First-principles data

1. cubic diamond (C), Ba_{C}, q = -2: r²SCAN Ba displacement from the ideal lattice site 0.00 Å